compound; case; method; remark; Bader charge on the kicked Si atom before the kick [e]; mean Bader charge ⟨q_Si⟩ of its bonding partners before the recoil [e]
H-terminated Si(110) (one H per surface Si) after addition of 3.2 HF per nm²; recoil ejection of SiF3 from the surface, 1.25 nm² cell, 0 K, initial velocity along the outward normal given to the whole SiF₃ unit, which is anchored by 1 Si-Si bond and whose Si sits 0.97 Å below the top atom; r²SCAN; Bader's method divides the host's own bonds unreliably; 2.14; 0.81